First-principles data

HSE run on Nb6SrO16 in Amm2 finished: electron complexity factor (HSE06) = 1.7, HSE06 conduction-band effective mass in the light-mass direction = 0.33 m_e, maximum eigenvalue of the electron effective mass tensor at the HSE06 level = 2.88 m_e, minimum vertical separation between the two lowest conduction bands near the CBM (HSE06) = 0.08 eV, assured electron Fermi-surface complexity factor N_v*K* at the HSE06 level = 1.5, assured conduction-band density of states effective mass at the HSE06 level = 0.98 m_e
HSE run on GaScZnO4 in P2/m finished: electron complexity factor (HSE06) = 1, HSE06 conduction-band effective mass in the light-mass direction = 0.34 m_e, maximum eigenvalue of the electron effective mass tensor at the HSE06 level = 0.43 m_e, minimum vertical separation between the two lowest conduction bands near the CBM (HSE06) = 1.62 eV, assured electron Fermi-surface complexity factor N_v*K* at the HSE06 level = 1, assured conduction-band density of states effective mass at the HSE06 level = 0.37 m_e
HSE run on BeSi4O9 in C2 finished: electron complexity factor (HSE06) = 1, HSE06 conduction-band effective mass in the light-mass direction = 0.49 m_e, maximum eigenvalue of the electron effective mass tensor at the HSE06 level = 0.53 m_e, minimum vertical separation between the two lowest conduction bands near the CBM (HSE06) = 1.46 eV, assured electron Fermi-surface complexity factor N_v*K* at the HSE06 level = 1, assured conduction-band density of states effective mass at the HSE06 level = 0.51 m_e
HSE run on GaCaB3O7 in Cmme finished: electron complexity factor (HSE06) = 1, HSE06 conduction-band effective mass in the light-mass direction = 0.58 m_e, maximum eigenvalue of the electron effective mass tensor at the HSE06 level = 0.63 m_e, minimum vertical separation between the two lowest conduction bands near the CBM (HSE06) = 1.04 eV, assured electron Fermi-surface complexity factor N_v*K* at the HSE06 level = 1, assured conduction-band density of states effective mass at the HSE06 level = 0.59 m_e
HSE run on CdMg2O3 in P-3m1 finished: electron complexity factor (HSE06) = 1, HSE06 conduction-band effective mass in the light-mass direction = 0.31 m_e, maximum eigenvalue of the electron effective mass tensor at the HSE06 level = 0.35 m_e, assured electron Fermi-surface complexity factor N_v*K* at the HSE06 level = 1, assured conduction-band density of states effective mass at the HSE06 level = 0.33 m_e, smallest HSE06 direct gap between the first and second conduction bands near the band edge (up to 5 eV) = 3.88 eV
HSE run on ScInO3 in R-3 finished: electron complexity factor (HSE06) = 1, HSE06 conduction-band effective mass in the light-mass direction = 0.40 m_e, maximum eigenvalue of the electron effective mass tensor at the HSE06 level = 0.49 m_e, minimum vertical separation between the two lowest conduction bands near the CBM (HSE06) = 2.05 eV, assured electron Fermi-surface complexity factor N_v*K* at the HSE06 level = 1, assured conduction-band density of states effective mass at the HSE06 level = 0.45 m_e
HSE run on Bi2Ge2O7 in C2/m finished: electron complexity factor (HSE06) = 1, HSE06 conduction-band effective mass in the light-mass direction = 0.44 m_e, maximum eigenvalue of the electron effective mass tensor at the HSE06 level = 0.93 m_e, minimum vertical separation between the two lowest conduction bands near the CBM (HSE06) = 1.55 eV, assured electron Fermi-surface complexity factor N_v*K* at the HSE06 level = 1, assured conduction-band density of states effective mass at the HSE06 level = 0.58 m_e
HSE run on chalcopyrite AlGaN2 finished: electron complexity factor (HSE06) = 1, HSE06 conduction-band effective mass in the light-mass direction = 0.27 m_e, maximum eigenvalue of the electron effective mass tensor at the HSE06 level = 0.27 m_e, minimum vertical separation between the two lowest conduction bands near the CBM (HSE06) = 0.25 eV, assured electron Fermi-surface complexity factor N_v*K* at the HSE06 level = 1, assured conduction-band density of states effective mass at the HSE06 level = 0.26 m_e
HSE run on CaNdGa3O7 in P21 (remark: without spin-orbit coupling) finished: electron complexity factor (HSE06) = 1, HSE06 conduction-band effective mass in the light-mass direction = 0.40 m_e, maximum eigenvalue of the electron effective mass tensor at the HSE06 level = 0.42 m_e, minimum vertical separation between the two lowest conduction bands near the CBM (HSE06) = 1.46 eV, assured electron Fermi-surface complexity factor N_v*K* at the HSE06 level = 1, assured conduction-band density of states effective mass at the HSE06 level = 0.40 m_e
HSE run on CdMg4O5 in I4/m finished: electron complexity factor (HSE06) = 1, HSE06 conduction-band effective mass in the light-mass direction = 0.32 m_e, maximum eigenvalue of the electron effective mass tensor at the HSE06 level = 0.34 m_e, assured electron Fermi-surface complexity factor N_v*K* at the HSE06 level = 1, assured conduction-band density of states effective mass at the HSE06 level = 0.33 m_e
HSE run on ilmenite-type zinc metastannate in R-3 finished: electron complexity factor (HSE06) = 1, HSE06 conduction-band effective mass in the light-mass direction = 0.24 m_e, maximum eigenvalue of the electron effective mass tensor at the HSE06 level = 0.25 m_e, assured electron Fermi-surface complexity factor N_v*K* at the HSE06 level = 1, assured conduction-band density of states effective mass at the HSE06 level = 0.24 m_e, smallest HSE06 direct gap between the first and second conduction bands near the band edge (up to 5 eV) = 4.07 eV
HSE run on Ca2SrO3 in P-3m1 finished: electron complexity factor (HSE06) = 3.5, HSE06 conduction-band effective mass in the light-mass direction = 0.53 m_e, maximum eigenvalue of the electron effective mass tensor at the HSE06 level = 0.58 m_e, minimum vertical separation between the two lowest conduction bands near the CBM (HSE06) = 2.11 eV, assured electron Fermi-surface complexity factor N_v*K* at the HSE06 level = 3.5, assured conduction-band density of states effective mass at the HSE06 level = 1.26 m_e
HSE run on barium tetragermanate in P321 finished: electron complexity factor (HSE06) = 1, HSE06 conduction-band effective mass in the light-mass direction = 0.37 m_e, maximum eigenvalue of the electron effective mass tensor at the HSE06 level = 0.39 m_e, minimum vertical separation between the two lowest conduction bands near the CBM (HSE06) = 1.63 eV, assured electron Fermi-surface complexity factor N_v*K* at the HSE06 level = 1, assured conduction-band density of states effective mass at the HSE06 level = 0.38 m_e
HSE run on layered perovskite strontium orthotitanate finished: electron complexity factor (HSE06) = 4.9, HSE06 conduction-band effective mass in the light-mass direction = 0.42 m_e, minimum vertical separation between the two lowest conduction bands near the CBM (HSE06) = 0.84 eV, assured electron Fermi-surface complexity factor N_v*K* at the HSE06 level = 3.4, assured conduction-band density of states effective mass at the HSE06 level = 1.38 m_e, smallest HSE06 direct gap between the first and second conduction bands near the band edge (up to 5 eV) = 0.84 eV
HSE run on calcite-type indium borate in R-3c finished: electron complexity factor (HSE06) = 1, HSE06 conduction-band effective mass in the light-mass direction = 0.41 m_e, maximum eigenvalue of the electron effective mass tensor at the HSE06 level = 0.64 m_e, assured electron Fermi-surface complexity factor N_v*K* at the HSE06 level = 1, assured conduction-band density of states effective mass at the HSE06 level = 0.47 m_e, smallest HSE06 direct gap between the first and second conduction bands near the band edge (up to 5 eV) = 3.43 eV
HSE run on SiO5S in P212121 finished: electron complexity factor (HSE06) = 1, HSE06 conduction-band effective mass in the light-mass direction = 0.47 m_e, maximum eigenvalue of the electron effective mass tensor at the HSE06 level = 0.59 m_e, minimum vertical separation between the two lowest conduction bands near the CBM (HSE06) = 1.1 eV, assured electron Fermi-surface complexity factor N_v*K* at the HSE06 level = 1, assured conduction-band density of states effective mass at the HSE06 level = 0.51 m_e
HSE run on CdMgCa3O5 in Cm finished: electron complexity factor (HSE06) = 1, HSE06 conduction-band effective mass in the light-mass direction = 0.36 m_e, maximum eigenvalue of the electron effective mass tensor at the HSE06 level = 0.40 m_e, minimum vertical separation between the two lowest conduction bands near the CBM (HSE06) = 2.86 eV, assured electron Fermi-surface complexity factor N_v*K* at the HSE06 level = 1, assured conduction-band density of states effective mass at the HSE06 level = 0.38 m_e
HSE run on magnesium metagermanate ilmenite finished: electron complexity factor (HSE06) = 1, HSE06 conduction-band effective mass in the light-mass direction = 0.34 m_e, maximum eigenvalue of the electron effective mass tensor at the HSE06 level = 0.39 m_e, assured electron Fermi-surface complexity factor N_v*K* at the HSE06 level = 1, assured conduction-band density of states effective mass at the HSE06 level = 0.35 m_e, smallest HSE06 direct gap between the first and second conduction bands near the band edge (up to 5 eV) = 3.15 eV
HSE run on delafossite ScAgO2 finished: electron complexity factor (HSE06) = 1.4, HSE06 conduction-band effective mass in the light-mass direction = 0.30 m_e, maximum eigenvalue of the electron effective mass tensor at the HSE06 level = 1.30 m_e, minimum vertical separation between the two lowest conduction bands near the CBM (HSE06) = 2.4 eV, assured electron Fermi-surface complexity factor N_v*K* at the HSE06 level = 1.4, assured conduction-band density of states effective mass at the HSE06 level = 0.77 m_e
HSE run on BaSi4O9 in P-6c2 finished: electron complexity factor (HSE06) = 1, HSE06 conduction-band effective mass in the light-mass direction = 0.44 m_e, maximum eigenvalue of the electron effective mass tensor at the HSE06 level = 0.77 m_e, minimum vertical separation between the two lowest conduction bands near the CBM (HSE06) = 1.04 eV, assured electron Fermi-surface complexity factor N_v*K* at the HSE06 level = 1, assured conduction-band density of states effective mass at the HSE06 level = 0.61 m_e
HSE run on TaIO5 in Pm finished: electron complexity factor (HSE06) = 1.1, HSE06 conduction-band effective mass in the light-mass direction = 0.49 m_e, maximum eigenvalue of the electron effective mass tensor at the HSE06 level = 1.78 m_e, minimum vertical separation between the two lowest conduction bands near the CBM (HSE06) = 1.14 eV, assured electron Fermi-surface complexity factor N_v*K* at the HSE06 level = 1.1, assured conduction-band density of states effective mass at the HSE06 level = 0.87 m_e